transition-state theory on r²SCAN+rVV10 gives the reaction O-H* + Mo(PhEt)2 → O-Mo(PhEt)(PhEt·H)* (Mo(PhEt)2 = bis(ethylbenzene)molybdenum) at a full inhibitor layer of acetic acid (bound by AcOH + OH* → C2H3O2* + H2O; 5.4 per nm²), less one molecule per cell, on amorphous Al2O3 with 7.2 OH per nm² (1.11 nm² cell, gas at 10 Pa) (remark: not checked against measurements; a surface atom is drawn up, over an unknown barrier; an unconfirmed saddle; one patch of a glass that a learned potential made; the reference layer relaxed to a lower form; the slab has a lower form; with estimated vibrations) a log10(A / s⁻¹) for the reaction from the adsorbed state at 250 °C of 12.2 and a log k (base 10, k in s⁻¹) for the surface reaction from the adsorbed state at 250 °C of -12.2.
ωB97M-V//ωB97X-D3(BJ) predicts that gaseous Re(O)Me (name: methyloxorhenium) (remark: not checked against measurements; a ground state's spin is unsure) has an adiabatic ionisation potential (AIP) of 8.42 eV, an adiabatic electron affinity of 1.09 eV and an anion vertical detachment energy of 1.33 eV.
r²SCAN+rVV10 predicts that the reaction Si-O + CH3OH → Si-OCH3 + H-O of one molecule with one Si-O bond in Si27C18O45H54 model of organosilicate glass (SiCOH) with a methyl-to-silicon ratio of 2:3 (in the product state after cleavage of one typical Si–O bond (length 1.62 Å, Si–O–Si angle 139°, Si center bound to 4 O, departing O to 2 Si)) (remark: the glass is a bond-switching model) has a QTAIM charge of the attacked Si center of 3.26 e, a Bader charge of the leaving oxygen of -1.50 e, an AIM charge on the oxygen atom from the reactant molecule of -1.40 e and a q_Bader(transferred H) of 0.67 e.
r²SCAN+rVV10 predicts that SiCl4 adsorbed on α-cristobalite SiO2(101) with 2.4 × 10¹⁴ OSiMe3 and 2.4 × 10¹⁴ OH per cm² (adsorbed as the whole molecule, 0.61 per square nanometre) (remark: distant slab atoms move, so it may depend on the cell's size; one of several forms of this termination) has a nearest nonbonded approach of adsorbate Cl to surface O of 3.09 Å and a largest Si-Cl bond length change, adsorbed minus free molecule of 0.006 Å.